Computed values

A surface Si atom (bonded to 4 O, and to N of the adsorbate; 1.4 Å below the adsorbate-free surface's top heavy atom) beside intact adsorbed SiMe3(NEt2) on dehydrated amorphous SiO₂ with strained, exposed Si sites and 1.4 free OH/nm² (coverage 0.69 per nm²) was studied in r2SCAN+rVV10 (remark: one small patch, and a learned potential made the glass; the surface is metastable, as it has a lower form), where its d_min(Si–O) equals 1.72 Å, its length of the longest silicon–oxygen bond equals 1.73 Å and its r(Si_surf–N_ads) equals 2.00 Å.